ScIn2AlN4 (P2/m), neutral Sc-on-In antisite (site 1 of 2), 32-atom cell, from the pure elements by SevenNet-0 (machine-learned potential) → ΔE_f -4.34 eV
LaSc2Rh9 (C2/m) by HSE06 → computed band gap 0.00 eV
CrGaAl2 (I4/mmm), neutral aluminum on the gallium site (Al_Ga), supercell of 32 atoms by LDA → DOS near E_F (about ±0.4 eV) 0.383 states/eV per atom, total spin moment per cell 0.062 Bohr magnetons, maximum local spin moment 2.235 Bohr magnetons
manganese(II) fluorosulfate (P-3), two-dimensional (2D) nanosheet, 2-layer by HISS → directionally averaged hole effective mass (harmonic mean) 2.597 m_e, maximum local spin moment 4.498 Bohr magnetons
Zr2InN MAX phase by MS-PBEl → DOS near E_F (about ±0.4 eV) 0.388 states/eV per atom
NiRh3Ag2Cu6 (I4mm) by SevenNet-0 (machine-learned potential) → heat of formation 0.08 eV atom⁻¹
Sr2Ir3AgGa4 (C222) by r2SCAN → DOS near E_F (about ±0.4 eV) 0.443 states/eV per atom
cadmium carbodiimide (R-3m), cadmium-site gallium (Ga_Cd), doped with 6.25% gallium by r2SCAN → computed largest spacing between adjacent energy levels near the Fermi level 2.490 eV, computed energy gap between occupied and unoccupied states 0.000 eV
AuCu (Pmma), gold-site cadmium (Cd_Au), 1 of 16 replaced by r2SCAN → energy of substitution 0.04 eV
La8PtPd5 (I-4) by r2SCAN+SOC → DOS near E_F (about ±0.4 eV) 0.942 states/eV per atom
Sn4S7O (R3) by r2SCAN (remark: doubtful) → optical extinction coefficient at a wavelength of 589 nm 1.496
Hf2TiNbSi8 (Pm), Zr substituting for Hf (site 1 of 2), 1 in 4 by PBEsol → DOS near E_F (about ±0.4 eV) 0.365 states/eV per atom
ordered inverse spinel dizinc titanate, oxygen-site selenium (Se_O) (next to 1 Ti and 3 Zn), 1 of 16 replaced by DD-PBE0 → computed largest spacing between adjacent energy levels near the Fermi level 3.284 eV, computed energy gap between occupied and unoccupied states 3.284 eV [experiment: undoped Zn2TiO4 (cubic inverse spinel, Fd-3m): optical gap = 3.44 eV (direct Tauc plot, phase assigned within multiphase powder, diffuse reflectance Tauc plot)]
LaBrI2 (P21/m) by HSE06 → lattice parameter a 8.328 Å, lattice parameter b 4.617 Å, lattice constant c 8.585 Å, volumetric mass density 5.292 g/cc, mean nearest-neighbour distance 3.197 Å, conventional unit cell angle β 116.0 deg
FrYS2 (R-3m) by HSE06 → VRH shear modulus G 26.43 GPa, aggregate Young's modulus Y (VRH) 65.96 GPa, elastic stiffness coefficient c11 82.60 GPa, elastic stiffness coefficient c12 23.27 GPa, elastic stiffness coefficient c13 23.02 GPa, elastic stiffness coefficient c33 88.57 GPa
TaRe3S4Te4 (R3m) by HSE06 → DOS near E_F (about ±0.4 eV) 0.279 states/eV per atom
beryllium dihydride (I-42d), (110) surface plane, 11.1 Å slab by mTASK → IP 8.70 eV
ZrTi3Se8 (P-3m1) by PET-MAD-S 1.6 (machine-learned potential) (remark: doubtful: it includes the strain energy of another functional's geometry) → ΔH_mix relative to TiSe2 (P-3m1) and ZrSe2 (P-3m1) 20.05 meV/atom
MgFe3C (Pm-3m) by PBEsol+SOC → DOS near E_F (about ±0.4 eV) 0.863 states/eV per atom, maximum local spin moment 1.424 Bohr magnetons, largest orbital moment magnitude on any atom 0.078 Bohr magnetons
tin sesquiselenide (R-3m), neutral missing tin atom (v_Sn), supercell of 35 atoms by r2SCAN+D3(BJ) → DOS near E_F (about ±0.4 eV) 0.288 states/eV per atom
YMn2GeSi (I4mm), (100) surface plane, 5.8 Å slab by r2SCAN → DOS near E_F (about ±0.2 eV) 0.661 states/eV per atom, spin polarisation near the Fermi level -17.19 %, maximum local spin moment 3.439 Bohr magnetons
Sn2GeSi2C (Cm) by PBEsol → optical reflectivity at a wavelength of 589 nm 44.30 %, real refractive index (589 nm) 4.359, optical extinction coefficient at a wavelength of 589 nm 1.608, real refractive index (193 nm) 0.910, optical extinction coefficient at a wavelength of 193 nm 2.552
Zr5TaC2N4 (P-6m2), neutral missing carbon atom (v_C), 48 atoms per supercell, pure elements as reference by PET-OMAD-S (machine-learned potential) → ΔE_f 1.25 eV
CoSbTe (P2_1/c) by PBEsol+DMFT → maximum dynamically screened moment of a d shell in the paramagnetic state 0.100 Bohr magnetons, highest instantaneous on-site magnetic moment of the d electrons 1.330 Bohr magnetons, mass enhancement m*/m 1.245